{"formula": "Ti₈Ge₁₅WO₄₈", "sg": "P1", "xc": "HSE06 hybrid DFT", "volume per atom [Å3/atom]": 13.0}
{"formula": "CsBaRu₂Ir₂As₄", "sg": "P-4m2", "xc": "r2SCAN meta-GGA", "volume per atom [Å3/atom]": 23.0}
{"formula": "TaNb₅BiTe", "sg": "Pmm2", "xc": "r2SCAN meta-GGA", "volume per atom [Å3/atom]": 18.7}
{"formula": "Sr24TcSi7O8", "sg": "Pm", "xc": "r2SCAN+rVV10", "volume per atom [Å3/atom]": 25.3}
{"formula": "Y₂O₂(CO₃)", "sg": "Cmcm", "xc": "r2SCAN meta-GGA", "volume per atom [Å3/atom]": 12.1}
{"formula": "MoCoSi", "sg": "Ama2", "xc": "r2SCAN meta-GGA", "volume per atom [Å3/atom]": 12.0}
{"formula": "BaMo₆O₁₂", "sg": "R-3", "xc": "r2SCAN meta-GGA", "volume per atom [Å3/atom]": 12.5}
{"formula": "Pt₃CuAu₅", "sg": "P31m", "xc": "r2SCAN meta-GGA", "volume per atom [Å3/atom]": 16.1}